DFT results

tantalum impurity at the (112̄4)[11̄00] symmetric tilt boundary in hexagonal close-packed ruthenium, one Ru atom replaced by solute per 0.65 nm² of GB, 1.2 Å from the boundary plane by r²SCAN (remark: this method missed its lab check) => segregation energy from a substitutional site in bulk Ru (negative if bound) -0.08 eV